DFT results

crystal & symmetry & system & functional & remark & result \\
\hline
tetragonal intermetallic Cu$_{4}$Ru$_{2}$NiAl$_{9}$ & P4mm, No. 99 & - & r²SCAN & - & C$_{33}$ 169.4 GPa; C$_{44}$ 81.55 GPa; polycrystalline Poisson's ratio ν (Hill average) 0.364; longitudinal acoustic velocity (polycrystalline average) 5.893 km s⁻¹; aggregate shear-wave velocity V$_{S}$ 2.727 km s⁻¹; Debye temperature Θ$_{D}$ from the average sound velocity 386.8 K \\
CoIn4 & Im-3m & - & MS0 & - & density of electronic states g(E) within roughly 0.2 eV on either side of the Fermi level 0.419 states/eV per atom; spin polarization around the Fermi energy 16.12 %; maximum local spin moment 1.244 Bohr magnetons \\
orthorhombic intermetallic Pt$_{2}$PbSn & Fdd2, No. 43 & - & SOGGA & - & density of electronic states g(E) within roughly 0.4 eV on either side of the Fermi level 0.412 states/eV per atom \\
monoclinic zirconium tungsten titanium carbide (ZrW$_{2}$TiC$_{4}$) & C2/m, No. 12 & +0.8% biaxial strain in the (001) plane & PBEsol & - & cell volume per atom 11 Å3/atom \\
CaLaAgS2Se & Cmcm & - & MACE-MPA-0 (machine-learned potential) & - & cell volume per atom 26 Å3/atom \\
HfW2N3 & P21/m & - & r²SCAN & without LO-TO splitting & highest-frequency Γ mode without LO–TO splitting 676 cm^-1 \\
tetragonal Ag$_{5}$F$_{4}$I & I4/m, No. 87 & +2.25% biaxial strain in the (001) plane, other dimensions held & HSE06 & - & calculated direct gap E$_{g}$,dir 2.293 eV; E$_{strained}$ − E$_{unstrained}$ 6.001 meV atom⁻¹; direction-averaged in-plane stress σ$_{ip}$ (positive for tension) 2.501 GPa \\
Pb2HfNbO6 & P4/mmm & ordered P4/mmm structure with 67% unlike-atom pairs & HSE06 & - & density of electronic states g(E) within roughly 0.4 eV on either side of the Fermi level 0.369 states/eV per atom \\
trigonal intermetallic RhCu$_{3}$Al$_{6}$ & P3m1, No. 156 & - & HSEsol & - & density of electronic states g(E) within roughly 0.2 eV on either side of the Fermi level 0.141 states/eV per atom \\
rhombohedral cesium neodymium oxide (CsNdO$_{2}$) & R$\bar{3}$m, No. 166 & - & OFR2 & - & density of electronic states g(E) within roughly 0.2 eV on either side of the Fermi level 0.793 states/eV per atom; mean Fermi velocity ⟨v$_{F}$⟩ 1.116 10⁵ m/s; spin polarization around the Fermi energy 100 %; maximum local spin moment 2.355 Bohr magnetons \\
trigonal Ga$_{2}$Al$_{4}$AsSb$_{5}$ & P3m1, No. 156 & - & PBEsol & - & Debye temperature Θ$_{D}$ from the average sound velocity 282.7 K \\
Cs2PuO2Br4 & C2/m & - & r²SCAN & - & m$_{h}$* (harmonic average over directions) 1.646 mₑ; maximum local spin moment 2.316 Bohr magnetons \\
trigonal ordered Sn$_{0.5625}$Si$_{0.4375}$ & P3m1, No. 156 & - & SCAN & - & density of electronic states g(E) within roughly 0.4 eV on either side of the Fermi level 0.161 states/eV per atom \\
hexagonal intermetallic Sc$_{3}$IrCu$_{2}$Al$_{3}$ & P$\bar{6}$2m, No. 189 & - & PBEsol & - & calculated band-gap energy 0.0 eV \\
monoclinic manganese iron boride (MnFeB$_{8}$) & P2/m, No. 10 & - & r²SCAN+SOC & - & density of electronic states g(E) within roughly 0.2 eV on either side of the Fermi level 0.170 states/eV per atom; maximum local spin moment 0.724 Bohr magnetons; magnitude of the largest atomic orbital magnetic moment 0.001 Bohr magnetons \\
2H-LiTaS$_{2}$ & - & -1% uniaxial strain along [1-100] & r²SCAN & - & cell volume per atom 16 Å3/atom \\
Ca3In2O5Se & P4/mmm & - & PBEsol & - & frequency of the lowest Γ-point optical mode (negative values denote imaginary frequencies) -180.0 cm^-1 \\
orthorhombic lanthanum yttrium arsenide (LaY$_{3}$As$_{4}$) & Cmmm, No. 65 & - & r²SCAN & - & cell volume per atom 26 Å3/atom \\
rhombohedral yttrium scandium bismuth arsenide (Y$_{5}$Sc$_{3}$Bi$_{6}$As$_{2}$) & R$\bar{3}$m, No. 166 & - & PBEsol & - & enthalpy of formation -0.9 eV atom⁻¹ \\
cubic beryllium zinc selenide (BeZn$_{3}$Se$_{4}$) & P$\bar{4}$3m, No. 215 & +3% uniaxial strain along [001], other dimensions held & r²SCAN & - & conduction-band effective mass 0.15 mₑ \\
Pb3SeTe2 & Cmmm & at 4 GPa & r²SCAN & - & lattice constant a 5.496 Å; b lattice parameter 16.21 Å; cell length c 3.768 Å; calculated density 9.456 g cm⁻³; average nearest-neighbor distance 3.220 Å; shortest bond length from Pb to its first coordination sphere 3.145 Å \\
rhombohedral LaLuSbBi & R3m, No. 160 & - & PBEsol & - & enthalpy of formation -1.0 eV atom⁻¹ \\
monoclinic aluminum bismuth oxide (AlBiO$_{3}$) & C2/m, No. 12 & - & PBEsol & - & median energy of optical transitions 6.128 eV \\
triclinic Ba$_{4}$Ge$_{2}$N$_{4}$Br$_{2}$ICl & P1, No. 1 & - & PBEsol & - & calculated direct gap E$_{g}$,dir 2.800 eV \\
monoclinic C$_{7}$Br$_{5}$N & Pc, No. 7 & - & LDA & doubtful & conduction-band effective mass 4.26 mₑ \\
orthorhombic B$_{4}$BiAsSb$_{2}$ & Amm2, No. 38 & - & LAK & - & onset energy of strong light absorption (abs. coeff. 10/μm) 2.936 eV; reflectance at 589 nm 31.49 %; refractive index n (λ = 589 nm) 3.557; extinction coefficient k at 589 nm 0.059; refractive index n (λ = 193 nm) 2.184; extinction coefficient k at 193 nm 3.089 \\
trigonal intermetallic PdNi$_{2}$ & P$\bar{3}$m1, No. 164 & - & EAM (force field) & - & compression modulus 144 GPa \\
triclinic C$_{4}$Br$_{4}$S$_{3}$ & P$\bar{1}$, No. 2 & at 3 GPa & PET-MAD-S 1.6+D3(BJ) (machine-learned potential) & - & cell volume per atom 19 Å3/atom \\
tetragonal intermetallic MnCo$_{2}$Ni & P4/mmm, No. 123 & - & PBEsol+DMFT & - & maximum dynamically screened moment of a d shell in the paramagnetic state 2.476 Bohr magnetons; maximum equal-time d-shell moment 2.981 Bohr magnetons \\
cubic double perovskite lead cobalt tungstate & - & - & HSE06 & - & maximum local spin moment 2.737 Bohr magnetons \\
tetragonal intermetallic Hf$_{4}$Ni$_{3}$Zn & P4/mmm, No. 123 & - & r²SCAN+rVV10 & - & density of electronic states g(E) within roughly 0.2 eV on either side of the Fermi level 0.668 states/eV per atom \\
cubic titanium indium nitride (Ti$_{3}$InN) & Pm$\bar{3}$m, No. 221 & -1.2% biaxial strain in the (111) plane & PET-OMat-S+D3(BJ) (machine-learned potential) & - & E$_{strained}$ − E$_{unstrained}$ 2.649 meV atom⁻¹; direction-averaged in-plane stress σ$_{ip}$ (positive for tension) -2.510 GPa \\